First-principles data

Crystal; Space group; System; Functional; Remark; Result
CuAu-ordered Ga2PAs; -; -; SevenNet-0 (machine-learned potential); -; "Voigt–Reuss–Hill shear modulus 29.72 GPa; modulus of elasticity (Hill average) 77.83 GPa; C11 108.1 GPa; C12 38.97 GPa; C13 53.30 GPa; C33 106.5 GPa"
BaTi2SnS6; P4/mmm, no. 123; -; GGA-PBEsol; doubtful; N(E) within ~0.2 eV of E_F 0.262 states/eV per atom
Co4InTl; P-6m2; -; LDA; -; volume 13 Å^3/atom
K5AgS3; P-62m, no. 189; ε_biax = +1% in the (0001) plane; LDA; -; calculated direct band gap 1.005 eV